Computed values

* BiMg2O2(PO4) (Pnma): r2SCAN energy offset between the first and second valence bands 0.00 eV
* CaLaMg2Sn2 (P-3m1): r2SCAN density of states at the Fermi level with spin-orbit coupling 0.35 per eV per atom
* Bi3Mn2O7 (P2_1): r²SCAN+U heat of formation -1.57 eV atom⁻¹
* Ca2Sn2As3 (C2/m): r²SCAN+rVV10 calculated Eg^SOC 0.00 eV
* LaNiGa6 (P4/mmm): r2SCAN elastic constant C11 153 GPa, elastic constant C12 46.9 GPa, elastic constant C13 63.1 GPa, elastic constant C33 162 GPa, elastic constant C44 43.8 GPa, elastic constant C66 41.8 GPa
* La2Ag4Zn3 (Fmmm): r2SCAN interband imaginary permittivity ε″ at 0.5 eV 68, interband imaginary permittivity ε″ at 0.75 eV 59, interband imaginary permittivity ε″ at 1 eV 43, interband imaginary permittivity ε″ at 1.25 eV 30, interband imaginary permittivity ε″ at 1.5 eV 25, interband imaginary permittivity ε″ at 2 eV 19
* Ba3Sn11 (Immm): r2SCAN R at λ = 450 nm 64 %, R at λ = 550 nm 65 %, R at λ = 633 nm 65 %, R at λ = 650 nm 65 %
* C13H17BrO5S (P2_1): r²SCAN+rVV10 shifted to the HSE06 gap refractive index along the b axis at 589 nm 1.62, refractive index at 589 nm in a direction 51° from the a axis 1.74, refractive index n for 589 nm light polarised at 37° to the c axis 1.76
* C8H14Cl2N2O2Pd (P-1): r²SCAN+rVV10 E_above_hull 217 meV per atom, atomization energy per atom 4.34 eV atom⁻¹, calculated density 2.03 g/cm^3
* Ag3NbO4 (C2/c): HSE06 calculated Eg (direct) 2.56 eV, calculated Eg^SOC 2.08 eV
* Ta3Al2 (P4_132): r2SCAN density of states at the Fermi level 0.60 per eV per atom
* Y2GeCl8 (C2/m): r²SCAN + spin-orbit coupling magnitude of the valence-band spin splitting 0.00 meV, valence-band spin-splitting constant 0.00 eV Å, conduction band spin-splitting energy 0.00 meV, k-linear conduction-band spin-splitting coefficient 0.00 eV Å
* Zn3Cr4(PO4)6 (P-1): r²SCAN+U shifted to the HSE06 gap long-wavelength index of refraction 1.79, optical permittivity ε_opt 3.19, refractive index at 589 nm 1.81, double refraction at long wavelengths 0.039, birefringence (λ = 589 nm) 0.041, V-number 45
* cuspidine-type Nd4Ga2O9: r²SCAN shifted to the HSE06 gap (remark: 4f levels left out) direct absorption onset at α = 1 μm⁻¹ 5.23 eV, calculated absorption edge offset above Eg 0.05 eV, direct absorption onset at α = 10 μm⁻¹ 6.08 eV, direct contribution to the absorption coefficient at 589 nm 0.00 per μm, theoretical maximum power conversion efficiency of a 0.5 μm thick solar cell from direct absorption 0.0 %
* AgZn3InS5 (P1): r²SCAN + spin-orbit coupling r2SCAN+SOC band gap 1.74 eV
* Cs4Th3PuS8 (R-3m): r²SCAN+rVV10 Th-6d N(EF) per eV per Th atom 1.04, Th-5f N(EF) per eV per Th atom 0.26, Pu-6d N(EF) per eV per Pu atom 0.65, Pu-5f N(EF) per eV per Pu atom 0.81, S-3p N(EF) per eV per S atom 0.075
* Ti2GaSi (P2_1/m): r2SCAN free-carrier plasma frequency 3.34 eV, root mean square (RMS) electron velocity on the Fermi surface 3.64 ×10⁵ m/s, bulk resistivity × electron mean free path 16.5 ×10⁻¹⁶ Ω m², minimum plasma energy ħω_p 2.55 eV, highest plasma frequency ωp in any direction 4.32 eV, product of bulk resistivity and mean free path (ρ0λ) along the optimal axis 9.79 ×10⁻¹⁶ Ω m²
* KPuIrO6 (Imma): r²SCAN+U ⟨q_Bader⟩(K) 0.92 e, ⟨q_Bader⟩(Pu) 2.68 e, ⟨q_Bader⟩(Ir) 2.20 e, ⟨q_Bader⟩(O) -0.97 e
* C7H3O2N2Cl (P-1): HSE06 calculated Eg (direct) 3.78 eV, calculated Eg^SOC 3.73 eV
* C4H12CuN2O6 (C2/c): r²SCAN+rVV10 nitrogen 2p occupation number per atom 4.4, DOS-weighted average of E − E_VBM over occupied N 2p states -5.95 eV, hydrogen 1s occupation number per atom 0.5, DOS-weighted average of E − E_VBM over occupied H 1s states -6.60 eV, copper 3d occupation number per atom 9.3, DOS-weighted average of E − E_VBM over occupied Cu 3d states -1.82 eV
* CaLaAsTe (R3m): r²SCAN+rVV10 effective mass of conduction electrons within the a–b plane 0.38 mₑ, electron effective mass along the c axis 0.37 mₑ
* MnSO3 (P2_1/c): r²SCAN+U elastic constant C11 109 GPa, elastic constant C12 33.5 GPa, elastic constant C13 31.8 GPa, elastic constant C22 57.2 GPa, elastic constant C23 18.2 GPa, elastic constant C33 54.2 GPa
* NbNiSn (P6_3/mmc): r2SCAN ε′(633 nm) 5.1, absorptive part ε2 of the complex permittivity for 633 nm light 19
* MgPt4ZnGa2 (R-3m): r2SCAN Pt–Zn nearest-neighbor distance 2.56 Å, Pt–Ga nearest-neighbor distance 2.62 Å, Mg–Pt nearest-neighbor distance 2.72 Å